{"compound": "GaN", "system": "As–Li complex (As_N–Li_Ga), charge +1, spin 1/2, about C1 symmetry, nucleus: N with 3 Ga at 1.89 to 1.91 Å and 1 Li at 1.93 Å, 2.84 Å from the atom with the most spin", "method": "PBEsol on HSE06 geometries", "remark": "a lower, rearranged state exists", "isotropic ¹⁴N hfcc [MHz]": 13.7, "¹⁴N dipolar HFCC A_dip (A∥ = A_iso + 2A_dip) [MHz]": 5.06, "e²Qq/h (¹⁴N) [MHz]": -1.28, "atomic spin population (Voronoi partitioning) [electrons]": 0.105}
{"compound": "amorphous In2O3", "system": "In atom (bonded to 6 O at 2.06 to 2.34 Å) (the higher in coupling of 2 such), defect-free, quenched sample 6", "method": "HSE06 on r2SCAN geometries", "remark": "such values missed their lab check, which had only other elements; a learned potential made the glass", "C_Q (e²qQ/h) of ¹¹⁵In [MHz]": 191}
{"compound": "the aqueous cleavage of the Si-N bond of Si(SiH3)3-NHSiH3 (a cluster model of silicon-rich nitride) by HF with H3O⁺", "system": "3 further explicit waters, etchant at 1 mol/L, its parts already together, associative path", "method": "r2SCAN-D4/SMD//B3LYP-D4", "remark": "this method missed its lab check; ωB97M-V's Si-N barriers are far below those from measured etch rates", "ΔG‡ at 25 °C (maximum rise in G from the reactants or any prior minimum) [kJ mol⁻¹]": 25.5, "log₁₀(k_TST/s⁻¹) per bond (25 °C, [preassociated etchant] = 1 M)": 8.3}
{"compound": "wurtzite AlN", "space_group": "P63mc", "system": "Ga on Al's site next to a vacancy of N, charge +2, spin 1/2, about Cs symmetry", "method": "DD-PBE0 on HSE06 geometries", "summed spin population Σρ(Al) [electrons]": 0.48, "summed spin population Σρ(Ga) [electrons]": 0.22, "summed spin population Σρ(N) [electrons]": 0.30}
{"compound": "reaction AlH3(N(CH3)3)* → AlH3* + N(CH3)3* on Mo(110) precovered with 2.9 (CH3)3CN per nm²", "system": "1.75 nm² cell", "method": "r2SCAN+rVV10//rev-vdW-DF2", "remark": "the same calculation in rev-vdW-DF2 missed its lab check on clean surfaces' barriers; it may split as it lands; only an estimate, as no saddle converged", "activation barrier relative to the adsorbed reactant [eV]": 1.41}
{"compound": "N vacancy close to the Si(111)/Si₃N₄ interface", "system": "4.5 Å into the amorphous Si3N4 from interface 1, at a site bonded to 3 Si", "method": "HSE06", "remark": "one site in one model; this method missed its lab check; includes rebonding", "ΔQ (+1/-1) [amu^½ Å]": 8.6}
{"compound": "bare TiN(100) surface", "system": "one impact of a neutral 5 eV F atom, incident along the normal, on a line that passes 1.08 Å from N at the top and 1.12 Å from Ti 0.2 Å below the top, slab at 0 K, depths below the host's highest atom, negative above it", "method": "r2SCAN molecular dynamics", "remark": "the total energy wasn't well conserved; one trajectory, not a mean", "kinetic energy of the impinging particle at a simulation time of 1 fs [eV]": 7.99, "kinetic energy of the impinging particle at a simulation time of 7.9 fs [eV]": 8.58, "kinetic energy of the impinging particle at a simulation time of 14.7 fs [eV]": 7.94, "kinetic energy of the impinging particle at a simulation time of 23.2 fs [eV]": 1.02, "kinetic energy of the impinging particle at a simulation time of 26.2 fs [eV]": 1.02, "kinetic energy of the impinging particle at a simulation time of 39 fs [eV]": 2.69}
{"compound": "amorphous In-Ga-Zn oxide (In:Ga:Zn = 1:1:4)", "system": "O atom (bonded to 1 In and 3 Zn; 2.96 Å from the defect) at an O vacancy (charge 0; the missing O was bonded to 4 Zn; nearest metals Zn at 1.6 Å, Zn at 1.9 Å, Zn at 1.9 Å, Zn at 3.0 Å and In at 3.6 Å)", "method": "HSE06 on r2SCAN geometries", "remark": "such values missed their lab check; a learned potential made the glass", "¹⁷O QCC (C_Q) [MHz]": 1.74}
{"compound": "Ru at the coincidence boundary between Mo (110) and hexagonal wurtzite AlN (000-1) terminated by N", "system": "one solute atom per 0.84 nm², matched at 6:5 surface cells, rotated by 19.5°, AlN strained by 1.4% and -0.6%", "method": "RPBE", "remark": "not checked against measurements; an idealized interface, with no sites tried inside the AlN", "segregation energy at the preferred site with respect to the substitutional position in bulk Mo (negative = exothermic) [eV]": -0.58}
{"compound": "SiHCl2 adsorbed on Si-terminated tetragonal WSi2(112) precovered with 14.5 O per nm²", "system": "1.24 nm² cell", "method": "rev-vdW-DF2", "remark": "the surface itself rearranges; the layer rearranges into a higher form than its reference, and a lower one may exist; an adsorbed state may be short-lived; the layer has a lower arrangement that the search missed; may include a further rebuilding of the surface", "net adsorbate charge (Bader partitioning of the electron density) [e]": -0.17, "change in work function due to adsorption [eV]": -0.07, "highest-frequency harmonic mode of the adsorbate [1/cm]": 2158}
{"compound": "gaseous SnMe(OMe)", "system": "name: methoxo(methyl)tin", "method": "binary-encounter-Bethe (BEB) theory on G0W0 levels//ωB97X-D3(BJ)", "remark": "not checked against measurements", "k_ion (Maxwellian electrons, kBT = 2 eV) [m³/s]": 5.7e-16, "k_ion (Maxwellian electrons, kBT = 3 eV) [m³/s]": 3.8e-15, "k_ion (Maxwellian electrons, kBT = 5 eV) [m³/s]": 2.1e-14, "k_ion (Maxwellian electrons, kBT = 10 eV) [m³/s]": 9.8e-14}
{"compound": "a shorted capacitor of polar (Pca21) HfO2 (001) between Ti-ended TiN(111) electrodes", "system": "8 cation planes thick, rock-salt TiN strained to fit the film, abrupt single-domain model, polarization counted from cubic fluorite, with 1/2 O removed and 1/2 N added for each outermost cation at its top interface, polarized away from the top interface, planes counted from the interface that the polarization points away from", "method": "r2SCAN+rVV10", "remark": "not checked against measurements", "cation ⟨q_Bader⟩ in cation layer 7 [e]": 2.64, "cation ⟨q_Bader⟩ in cation layer 8 [e]": 1.91}